Simulation summary

r2SCAN+rVV10 predicts that the La3Pd4In7 (20-1) surface (C2/m, #12) has a surface energy of 1.17 J/m2.